Calculated properties

r²SCAN gives an O atom (bonded to 2 Ga and 2 Zn; 3.76 Å from the defect) at interstitial H (charge +1; as a hydroxyl; nearest metals Ga at 2.2 Å, Zn at 2.4 Å, Zn at 2.4 Å, Zn at 2.5 Å and In at 2.7 Å) in amorphous InGaZnO4 quenched at 3 K/ps (remark: such values missed their lab check; a learned potential made the glass) an oxygen-17 quadrupolar coupling C_Q of 3.91 MHz and an electric field gradient asymmetry parameter of 0.72. HSE06 on r²SCAN geometries predicts that an O atom (bonded to 4 Ga; 2.47 Å from the defect) at an O vacancy with one H 2.9 Å away (charge -1; as H on metal; the missing O was bonded to 3 Ga; the metals nearest to the vacant site are Ga at 1.3 Å, Ga at 1.6 Å, Ga at 2.6 Å, Ga at 3.5 Å and Ga at 3.5 Å) in am-Ga2O3 (remark: such values missed their lab check; a learned potential made the glass; metals trap two of the electrons) has an oxygen-17 quadrupolar coupling C_Q of -1.82 MHz. transition-state theory with Eckart tunneling on r²SCAN-D4//ωB97X-D3(BJ) gives the bimolecular gas-phase exchange ZrCl4 + GeH4 → ZrHCl3 + GeH3Cl (remark: not checked against measurements) a decadic logarithm of the reaction rate constant in cm³ per molecule per second at 100 °C in the high-pressure limit of -33.1, a decadic logarithm of the reaction rate constant in cm³ per molecule per second at 200 °C in the high-pressure limit of -28.8, a decadic logarithm of the reaction rate constant in cm³ per molecule per second at 300 °C in the high-pressure limit of -26.0 and a decadic logarithm of the reaction rate constant in cm³ per molecule per second at 400 °C in the high-pressure limit of -24.0. rev-vdW-DF2 gives an ordered monolayer of the amine C4H11N (R-NH2 → RNH2*, R = butyl) on bare rutile GeO2(110) (4.2 molecules per nm², 3 per cell) (remark: this kind of calculation missed its lab check; sensitive to the slab's thickness; such tilts were far too large; not every molecule is bonded to the surface) an avg. tail tilt vs. surface normal of 46 °. optB88-vdW//rev-vdW-DF2 predicts that O adatom on Si-precovered (13.7 per nm²), Si-terminated NbSi2(10-12) (1.53 nm² cell) (remark: the same calculation in rev-vdW-DF2 missed its lab check on clean surfaces; the layer has a lower arrangement that the search missed) has an E_form using H2O gas and H2 gas as references of -1.42 eV. r²SCAN-D4//ωB97X-D3(BJ) gives the bimolecular gas-phase exchange Al(C2H5)(CH3)2 + Zn(C2H5)2 → Al(C2H5)2(CH3) + Zn(C2H5)(CH3) (remark: not checked against measurements) a Δ_rH(298 K) of -1.6 kJ/mol. rev-vdW-DF2 predicts that the band of the antisymmetric Si-H stretch of SiH3 bonded to Si (one mode per cell) at the reacting site after the step Si2H6(g) → Si2H5* + H* (at two bonded surface atoms (bare Si and bare Ge)) on otherwise H-saturated Si(110) surface (1.3 nm² cell) (remark: the product may have lower forms) has an ω_harm of 2156 1/cm. r²SCAN+rVV10 predicts that the band of the C-C stretch of CH bonded to two C and Mo (mixed with the bend of CH bonded to two C and Mo; bend of CH bonded to two C and two Mo; the 3rd highest in wavenumber of 3 such; one mode per cell) at the reacting site after the step aniline → NHPh* + H* (aniline dissociates at a bond to H) on adsorbate-free Mo(110) (1.1 nm² cell) (remark: such values missed their lab check in r2SCAN+rVV10; the product may have lower forms) has an ω_harm of 988 1/cm and a vibrational wavenumber in the harmonic approximation with hydrogen exchanged for deuterium of 766 1/cm. PBE0-D3(BJ) on r²SCAN+rVV10 geometries gives the reaction Si-C + HCl → Si-Cl + H-C of one molecule with one Si-C bond in hydrogenated amorphous silicon carbide (SiC:H) with 42% H (modelled as Si40C44H60) (at one 1.88 Å bond picked for a low transition state, with the attacked Si bonded to 3 C and 1 Si, and the leaving C to 2 H and 2 Si at angles of 111°, 111° and 112° to the bond) (remark: barely checked against measurements; the glass is a bond-switching model; probably about 0.2 eV too low, to judge by coupled cluster on molecules) a barrier height ΔE‡ relative to the infinitely separated molecule and glass of 0.75 eV and an E_act with respect to the molecule's most favorable state next to the bond of 1.10 eV. r²SCAN predicts that oxygen vacancy with 2 incorporated hydrogen atoms near the interface of amorphous Al2O3 on amorphous SiO2 (2.6 Å into the amorphous Al2O3 from interface 1) (remark: one site in one model; not checked against measurements) has an energy released on binding 2 free H atoms at constant charge 0 of 6.23 eV and an energy released on binding 2 free H atoms, for E_F = E_CBM of amorphous Al2O3 of 6.23 eV. r²SCAN with semicore states predicts that an O atom (bonded to 3 Ga at 1.87 to 2.05 Å) in amorphous In-Ga oxide (In:Ga = 1:2) (defect-free, quenched sample 5) (remark: such values missed their lab check; a learned potential made the glass) has an oxygen-17 quadrupolar coupling C_Q of 4.72 MHz. HSE06 on r²SCAN geometries gives a Zn atom (bonded to 4 O; 3.44 Å from the defect) at interstitial H (charge -1; as a hydroxyl; nearest metals In at 2.4 Å, Zn at 2.5 Å, Zn at 2.5 Å, In at 2.6 Å and Zn at 3.4 Å) in amorphous ternary oxide containing indium and zinc in a mole ratio of 1 to 2 (remark: such values missed their lab check; a learned potential made the glass; it may ionize in a larger cell; metals trap two of the electrons, and in HSE06 such forms are almost never as stable as charge +1) a ⁶⁷Zn quadrupole coupling C_Q (eQV_zz/h) of 14.3 MHz. HISS predicts that the Cl-for-O substitution in amorphous In-Ga oxide with 2 In to every 1 Ga (at an O site originally bonded to Ga at 1.87 Å, Ga at 1.89 Å, In at 2.41 Å, In at 2.47 Å) (remark: a learned potential made the glass; not checked against measurements; one site in one model; one of its charges may have a lower form; includes a lasting rearrangement of the glass) has an E_c − ε(−1/+1) of -0.65 eV. PBE0-D3(BJ)/SMD//B3LYP-D4 predicts that Si–N bond cleavage in SiF3-NHCH3 (a cluster model of SiCN) by HF2⁻ in aqueous solution (3 further explicit waters, etchant at 1 mol/L, associative path) (remark: this method missed its lab check; ωB97M-V's Si-N barriers are far below those from measured etch rates) has a maximum Gibbs energy rise from the reactants or any minimum to a later transition state at 25 °C of 59.7 kJ/mol and a log10(k_Eyring/s⁻¹) per bond at 25 °C with 1 mol/L etchant of 2.3. PBEsol on HSE06 geometries gives a Zn atom occupying a Ga lattice site adjacent to a Ga monovacancy (ZnGa–VGa) in GaN (gallium nitride) (charge -1, spin 3/2, about C1 symmetry, nucleus: Ga with 4 N at 1.90 to 1.96 Å, 1.9 Å from the atom with the most spin) (remark: the isotropic part lacks core polarization) an isotropic hyperfine parameter a(⁶⁹Ga) of -31.8 MHz and a Ga-69 dipolar hyperfine constant A_dip (A∥ = A_iso + 2A_dip) of 0.60 MHz. G0W0@ωB97X-D3(BJ)//ωB97X-D3(BJ) gives gaseous SeMe(SiH3) (name: methyl(silyl)selenium) (remark: not checked against measurements) a binding energy of occupied level 8 counted down from the HOMO, degenerate levels counted once of 20.7 eV and a binding energy of occupied level 9 counted down from the HOMO, degenerate levels counted once of 23.9 eV.